r2SCAN+U gives Cs4Rb3Ni2F11 (I4/mmm) a maximum local moment m_max of 1.73 μ_B, a J_s of 0.00 T and a lowest energy among non-FM spin configurations, referenced to FM of -49 meV per magnetic atom.